[PBEsol] magnesium aluminate in Fd-3m, spinel structure, uniaxial tension along [110], other stresses relaxed (remark: past the first instability in r2SCAN): true stress σ at a tensile strain of 32.5% = 30.5 GPa, true stress σ at a tensile strain of 35% = 30.4 GPa, true stress σ at a tensile strain of 37.5% = 30.1 GPa, true stress σ at a tensile strain of 40% = 29.9 GPa, true stress σ at a tensile strain of 42.5% = 29.4 GPa
[r2SCAN] monoclinic HfO2 in P21/c, vacancy of Hf next to a vacancy of O, on the O site with 3 Hf neighbours at a mean 2.08 Å, net spin 2 μB at charge +2 and 1 μB at charge +1 (remark: one charge would lose its carrier to a band; the host also self-traps holes; such energies were too low in their lab check): vertical absorption energy for exciting a valence band electron to the defect at charge +2 = 1.19 eV